Calculated properties

Calculations on the reaction O-[C3H9Si]* + TiBr4 → O-TiBr3* + [C3H9Si]Br at a full inhibitor layer of (dimethylamino)trimethylsilane (bound by SiMe3(NMe2) + H* → SiC3H9* + C2H7N; 0.7 per nm²) on methylated amorphous SiO2 (a model of SiOCH), with 2.8 Si-CH3 and 1.4 OH per nm² (1.45 nm² cell) with ωB97M-V//r2SCAN+rVV10 (remark: not checked against measurements; one patch of a glass that a learned potential made; the slab may have a lower form) yield a ΔE_TS (vs. separated reactants) of 1.23 eV, an activation barrier relative to the adsorbed state of 1.80 eV, a reaction energy from the separated reactants to the adsorbed products of -0.37 eV and a reaction energy from the separated reactants to the separated products of -0.06 eV.

With ωB97M-V//r2SCAN+rVV10, we obtain for the reaction O-H* + AlMe2(OiPr) → O-AlMe(OiPr)* + CH4 (AlMe2(OiPr) = isopropoxodimethylaluminium) at a full inhibitor layer of acetylacetone (enol) (bound by Hacac + OH* → C5H7O2* + H2O; 3.6 per nm²), less one molecule per cell, on amorphous Al2O3 surface with an OH density of 7.2 nm⁻² (supercell area of 1.11 nm²) (remark: not checked against measurements; one patch of a glass that a learned potential made; the slab has a lower form) a ΔE_TS (vs. separated reactants) of -0.41 eV, an activation barrier relative to the adsorbed state of 1.17 eV, a change in transition-state energy on inhibition, inhibited minus uninhibited, most favourable site on each surface of 1.33 eV, a reaction energy from the separated reactants to the adsorbed products of -1.69 eV and a reaction energy from the separated reactants to the separated products of -1.57 eV.

With HSE06-D3(BJ)//r2SCAN+rVV10, we obtain for the reaction [C5H7O2]* + Ti(NMe2)4 → NMe2* + [C5H7O2]Ti(NMe2)3 (Ti(NMe2)4 = tetrakis(dimethylamido)titanium) at a full inhibitor layer of acetylacetone (enol) (bound by Hacac + NH2* → C5H7O2* + NH3; 3.4 per nm²), less one molecule per cell, on amorphous Si3N4 surface with 4.3 NH2 nm⁻² and 4.3 NH nm⁻² (supercell area of 1.16 nm²) (remark: not checked against measurements; from a constrained structure, not a true saddle; its edge-sharing tetrahedra may be unusually reactive; one patch of a glass that a learned potential made; the slab has a lower form) a ΔE_TS (vs. separated reactants) of 3.45 eV and an activation barrier relative to the adsorbed state of 3.94 eV.

Calculations on the reaction O-[C3H7Cl2Si]* + Hf(NMe2)4 → O-Hf(NMe2)3* + [C3H7Cl2Si]NMe2* (Hf(NMe2)4 = tetrakis(dimethylamido)hafnium) at a full inhibitor layer of trichloro(propyl)silane (bound by Si(nPr)Cl3 + H* → SiC3H7Cl2* + HCl; 2.5 per nm²), less one molecule per cell, on amorphous HfO2 surface with an OH density of 6.7 nm⁻² (supercell area of 1.19 nm²) with HSE06-D3(BJ)//r2SCAN+rVV10 (remark: not checked against measurements; a higher saddle may lie on the way; an unconfirmed saddle; one patch of a glass that a learned potential made) yield a ΔE_TS (vs. separated reactants) of -0.37 eV and an activation barrier relative to the adsorbed state of 0.78 eV.

Calculations on the reaction Ru(EtCp)2 → C14H17Ru* + H* (by C-H scission; Ru(EtCp)2 = bis(ethylcyclopentadienyl)ruthenium) at a full inhibitor layer of trichloro(propyl)silane (bound by Si(nPr)Cl3 → SiC3H7Cl* + 2 Cl*; 1.3 per nm²), less one molecule per cell, on bare Ru(0001) surface (supercell area of 1.57 nm²) with r2SCAN+rVV10 (remark: not checked against measurements) yield a ΔE_TS (vs. separated reactants) of -2.50 eV, an activation barrier relative to the adsorbed state of 0.35 eV, a change in transition-state energy on inhibition, inhibited minus uninhibited, most favourable site on each surface of -0.21 eV and a reaction energy from the separated reactants to the adsorbed products of -3.21 eV.

Calculations on the reaction [C5H4N]* + Hf(NMe2)4 → NMe2* + [C5H4N]Hf(NMe2)3* (Hf(NMe2)4 = tetrakis(dimethylamido)hafnium) at a full inhibitor layer of pyridine (bound by pyridine → C5H4N* + ½ H2; 4.6 per nm²) on bare Mo(110) (1.54 nm² cell) with optB88-vdW//r2SCAN+rVV10 (remark: not checked against measurements; a structure isn't fully relaxed; from a constrained structure, not a true saddle) yield a ΔE_TS (vs. separated reactants) of 3.19 eV and an activation barrier relative to the adsorbed state of 4.07 eV.

Calculations on the reaction Mo(C6H6)2 → C12H11Mo* + H* (by C-H scission) at a full inhibitor layer of butanethiol (bound by BuSH → C4H9* + S* + ½ H2; 2.7 per nm²), less one molecule per cell, on bare W(110) (1.48 nm² cell) with optB88-vdW//r2SCAN+rVV10 (remark: not checked against measurements; a higher saddle may lie on the way; a spectator ligand has slipped on or left its metal; a structure isn't fully relaxed; an unconfirmed saddle; the inhibitors move aside, over an unknown barrier) yield a ΔE_TS (vs. separated reactants) of -1.96 eV and a change in transition-state energy on inhibition, inhibited minus uninhibited, most favourable site on each surface of 0.90 eV.

With rev-vdW-DF2 on r2SCAN+rVV10 geometries, we obtain for the reaction Si-C + HF → Si-F + H-C of one molecule with one Si-C bond in amorphous Si36N22C28H54 (SiCN:H, [H] = 39 at.%) (search over bonds of this kind, lowest result) (remark: barely checked against measurements; the glass is a bond-switching model; probably about 0.2 eV too low, to judge by coupled cluster on molecules) an E(TS) − E(free molecule) − E(empty glass) of 0.23 eV.

Calculations on the reaction HfCp(NMe2)3 → C11H22HfN3* + H* (by C-H scission; HfCp(NMe2)3 = (cyclopentadienyl)tris(dimethylamido)hafnium) at a full inhibitor layer of pivalic acid (bound by tBuCOOH → C5H9O2* + ½ H2; 3.4 per nm²), less one molecule per cell, on bare Cu(111) surface (supercell area of 1.48 nm²) with r2SCAN+rVV10 (remark: not checked against measurements; an unconfirmed saddle; the inhibitors move aside, over an unknown barrier) yield a ΔE_TS (vs. separated reactants) of 0.14 eV, an activation barrier relative to the adsorbed state of 1.46 eV and a change in transition-state energy on inhibition, inhibited minus uninhibited, most favourable site on each surface of 0.78 eV.